DFT results

Task: estimate the DFT-PBEsol result for neutral Va_Pd in tetragonal Zr2Nb2Pd (space group I4/mmm) (25-atom cell, from the pure elements).
Answer: formation energy 2.45 eV

Q: What does DFT (LDA) give for neutral Va_Al (next to 8 Ag and 4 Al) in monoclinic Ag4CuAl3 (space group P2/m) (32-atom cell, from the pure elements) (remark: doubtful: it includes the strain energy of another functional's geometry)?
A: The formation energy is 0.77 eV.

Q: What does PET-OMat-S+D3(BJ) (machine-learned potential) give for neutral Li_i in wurtzite AlAs (48-atom cell, As-rich)?
A: The formation energy is -0.38 eV.

Task: estimate the DFT-r2SCAN result for neutral Sn_Sb in orthorhombic La3SnSb2 (space group Immm) (30-atom cell, from the pure elements).
Answer: formation energy 1.68 eV

Q: What does r2SCAN+rVV10 give for neutral Va_Ti (site 5 of 5) in triclinic Ti5Nb2C6N (space group P1) (28-atom cell, from the pure elements)?
A: The formation energy is 7.18 eV.

Task: estimate the rev-vdW-DF2 result for neutral Va_Au (5-fold site) in triclinic Ca3Au4Zn7 (space group P-1) (28-atom cell, from the pure elements) (remark: doubtful: it includes the strain energy of another functional's geometry).
Answer: formation energy 1.81 eV

Q: What does DFT-PBEsol give for a neutral Ga-on-Mg antisite (site 4 of 5) in Mg14GaSn (space group P4/mmm) (32-atom cell, from the pure elements)?
A: The formation energy is -0.15 eV.

Q: What does DFT-PBEsol give for neutral Va_As in trigonal Ga4NP2As (space group P3m1) (32-atom cell, from the pure elements)?
A: The formation energy is 2.26 eV.

Q: What does DFT-PBEsol give for neutral Cu_Ag (site 1 of 3) in monoclinic AgCu2 (space group Cm) (36-atom cell, Cu-rich)?
A: The formation energy is 0.31 eV.

Task: estimate the DFT-PBEsol result for neutral Va_La (next to 2 Ge and 1 In) in monoclinic La4InGe (space group P21/m) (24-atom cell, from the pure elements).
Answer: formation energy 0.81 eV

Task: estimate the DFT-r2SCAN result for neutral Va_Mg in hexagonal Mg3Hf3Zr (space group P63/m) (28-atom cell, from the pure elements).
Answer: formation energy 1.89 eV

Q: What does MS-B86bl give for neutral Va_In in orthorhombic ScIn2N3 (space group Immm) (30-atom cell, from the pure elements) (remark: doubtful: it includes the strain energy of another functional's geometry)?
A: The formation energy is 4.10 eV.

Task: estimate the r2SCAN+SOC result for neutral W_Mo in orthorhombic WMoSiGe3 (space group Amm2) (36-atom cell, from the pure elements) (remark: doubtful: it includes the strain energy of another functional's geometry).
Answer: formation energy 0.69 eV

Task: estimate the DFT-HSE06 result for neutral Ti_Te (next to 3 Hf) in a sheet of Hf2TiTe6 (27-atom cell, from the pure elements) (remark: doubtful: it includes the strain energy of another functional's geometry).
Answer: formation energy 4.14 eV

Q: What does r2SCAN+SOC give for a neutral Al vacancy (site 2 of 3) in Y2NiAl8 (space group P4/mmm) (33-atom cell, from the pure elements)?
A: The formation energy is 1.59 eV.

Q: What does MACE-MPA-0 (machine-learned potential) give for neutral Va_Ni in cubic ScNi4Zn (space group F-43m) (24-atom cell, from the pure elements)?
A: The formation energy is 1.44 eV.